DFT results

[r²SCAN] NiCuAu6 (space group I4/mmm): mean atoms-in-molecules (AIM) charge on Ni = 0.35 e, mean atoms-in-molecules (AIM) charge on Cu = 0.41 e, mean atoms-in-molecules (AIM) charge on Au = -0.13 e
[r²SCAN+U] Ca3Fe4O24V6 (space group P-1): magnetic moment = 0.00 μ_B/atom
[r²SCAN] AsKO5Sn (space group Pna21): distance to the convex hull = 0.0 meV per atom, energy of cohesion = 4.43 eV atom⁻¹, mass density = 4.18 g/cm3, energy of formation including the spin-orbit interaction = -1.776 eV atom⁻¹
[r²SCAN+U shifted to the HSE06 gap] Na2O5TiV (space group Cmc21): refractive index for 589 nm light polarised parallel to the a-axis = 2.03, refractive index along the b axis at 589 nm = 2.06, index of refraction along c at a wavelength of 589 nm = 1.98
[r²SCAN] CeIr2Si2 (space group I4/mmm): 5d orbital population per Ce atom (occupied states) = 2.4, occupied Ce 5d band centre relative to EF = -3.27 eV, 4f orbital population per Ce atom (occupied states) = 1.1, occupied Ce 4f band centre relative to EF = -0.66 eV, 5d orbital population per Ir atom (occupied states) = 8.0, occupied Ir 5d band centre relative to EF = -3.86 eV
[r²SCAN+rVV10] CsCd2NpBr8 (space group P-3): electron effective mass for density of states calculations = 16 m0, effective density of states for electrons at T = 300 K = 1.6e+21 cm^-3, ΔE to next CB (same spin) = 0.08 eV, energy offset to the CBM of the other spin channel = 0.35 eV, hole eff. mass = 33 m0, density-of-states mass md* for holes = 8.5 m0
[r²SCAN] AgCu5S4 (space group Pmmn): atomic volume = 17.5 Å³/atom
[r²SCAN+rVV10] SrLaAgTe3 (space group Pnma): principal component of the electric field gradient at the lanthanum site = 2.02 ×10²¹ V/m², (Vxx − Vyy)/Vzz at the La site = 0.09, magnitude of CQ(La) = 10.1 MHz, highest La NQR frequency = 2.16 MHz
[r²SCAN+U] CaMo3(BO3)4 (space group C2): modulus of elasticity in shear = 55.1 GPa, Young's modulus (Y) = 149 GPa, ν = 0.35, mass density = 4.27 g/cm3, bulk modulus under hydrostatic loading = 158 GPa, elastic anisotropy (universal index) = 2.6
[r²SCAN+rVV10] GdHgRbS3 (space group Cmcm): centre of gravity of the occupied Hg 5d states with respect to the top of the valence band = -6.51 eV, 3p orbital population per S atom (occupied states) = 4.9, centre of gravity of the occupied S 3p states with respect to the top of the valence band = -1.62 eV
[r²SCAN+rVV10] Cs2I8Sr3 (space group C2/m): mh* along b = 4.5 m0, mh* (∥ c) = 10 m0
[r²SCAN] As4Ni4Ti3 (space group Pm): modulus of elasticity in shear = 75.0 GPa, Young's modulus (Y) = 193 GPa, ν = 0.29, mass density = 7.07 g/cm3, bulk modulus under hydrostatic loading = 151 GPa, elastic anisotropy (universal index) = 0.09